Computed values

With DD-PBE0 on HSE06 geometries, we obtain for a defect pair of interstitial O and a Ge-for-Al substitution in corundum (aluminum oxide) (charge 0, spin 1/2, about C1 symmetry, nucleus: O with 1 O at 1.85 Å and 3 Al at 1.85 to 2.01 Å, part of the defect and with the most spin) (remark: this charge is never the stable one) an isotropic ¹⁷O hyperfine coupling a of -63.3 MHz, an axial ¹⁷O hyperfine coupling b (A∥ = a + 2b) of -93.4 MHz, a quadrupole coupling eQVzz/h of ¹⁷O of -6.87 MHz and a net spin on the atom (in its Voronoi cell) of 0.523 electrons.
With r2SCAN on HSE06 geometries, we obtain for Y on Hf's site next to interstitial H in HfO2 (Pca21) (charge -1, spin 1/2, about C1 symmetry, nucleus: O with 4 Hf at 2.12 to 2.25 Å and 1 H at 2.32 Å, 2.32 Å from the atom with the most spin) (remark: this charge is never the stable one; the electron may be partly the host's own; in a test radical the isotropic part was over 25% off the all-electron value) an isotropic ¹⁷O hyperfine coupling a of -21.8 MHz and an axial ¹⁷O hyperfine coupling b (A∥ = a + 2b) of -7.43 MHz.
With DD-PBE0 on HSE06 geometries, we obtain for a defect pair of an O vacancy and a Nb-for-Zr substitution in m-zirconium dioxide (charge +2, spin 1/2, on the O site with 3 Zr at a mean 2.09 Å, about C1 symmetry, nucleus: O with 3 Zr at 2.07 to 2.11 Å, 3.64 Å from the atom with the most spin) an isotropic ¹⁷O hyperfine coupling a of -4.35 MHz, an axial ¹⁷O hyperfine coupling b (A∥ = a + 2b) of -1.25 MHz, a quadrupole coupling eQVzz/h of ¹⁷O of -1.00 MHz and a net spin on the atom (in its Voronoi cell) of 0.016 electrons.
With DD-PBE0 on HSE06 geometries, we obtain for a defect pair of a Ga-for-Hf substitution and a Ga-for-Hf substitution in HZO (Pc) (polar orthorhombic phase, Hf and Zr in alternate (001) planes, charge -1, spin 1/2, about C1 symmetry, nucleus: O with 1 Ga at 1.90 Å and 1 Zr at 2.19 Å, with the most spin) (remark: this charge is never the stable one) an isotropic ¹⁷O hyperfine coupling a of -41.6 MHz, an axial ¹⁷O hyperfine coupling b (A∥ = a + 2b) of -108 MHz, a quadrupole coupling eQVzz/h of ¹⁷O of -11.0 MHz and a net spin on the atom (in its Voronoi cell) of 0.690 electrons.